* RuNb2Ti2 (R-3m): HSE06 (remark: doubtful: the cell and its end members may not have kept one structure) mixing enthalpy with respect to R-3m Ti4Ru and R-3m Nb4Ru 81.67 meV per atom